r2SCAN+rVV10 gives WSe2(0001) on top of AlWO4(20-1) a work of separation of 0.34 J/m², a shortest distance across of 2.97 Å and an interface dipole of -0.50 eV.